DFT results

Mg6GeO8 (Fm-3m) / PET-OMat-S (machine-learned potential) / K0 135 GPa
Pb5Si3 (lead silicide) (Amm2) / DFT-LDA / enthalpy of formation 0.3 eV per atom
Ag4TeS7 (P1), +2.4% biaxial strain in the (001) plane / DFT (r2SCAN) / lowest optical phonon frequency at Γ (imaginary shown as negative) 22.56 1/cm / ε∞ (isotropic average) 7.056 / isotropically averaged refractive index n(λ → ∞) 2.656
LiO8 (lithium oxide) (C2), under biaxial strain of -0.8% in the (001) plane / HSEsol / computed E_gap 0.0 eV
Sr2AlNbO6 (strontium aluminum niobium oxide) (P4/mmm) / M05-2X (remark: doubtful: the cell's symmetry or starting geometry may have kept it from a lower structure) / computed E_gap 5.2 eV
InGa2AlSb4 (indium gallium aluminum antimonide) (P3m1) / DFT-LDA (remark: doubtful: it includes the strain energy of another functional's geometry) / enthalpy of formation -0.1 eV per atom
Ag2ZnSiS3Se (Cm) / MACE-MPA-0 (machine-learned potential) / polycrystalline shear modulus in the Voigt-Reuss-Hill approximation 17.54 GPa / VRH Young's modulus 47.53 GPa / VRH Poisson's ratio 0.355 / polycrystalline longitudinal sound velocity 4.162 km/s / polycrystalline transverse sound velocity 1.974 km/s / Debye temperature from elastic wave velocities 234.8 K
Sn2CSi5 (P-42m) / TPSS / volume 20 Å3/atom
PbB2HfO6 (R-3) / DD-RSH-CAM / computed E_gap 6.9 eV
InAl2P2Sb (Cm) / DFT (PBEsol) / polycrystalline transverse sound velocity 2.900 km/s / Debye temperature from elastic wave velocities 330.6 K
PbZnSe2 (lead zinc selenide) (Pmn2_1) / hybrid DFT (HSE06) / computed E_gap 1.9 eV
W5Mo3 intermetallic (P-4m2) / hybrid DFT (HSE06) / volume 16 Å3/atom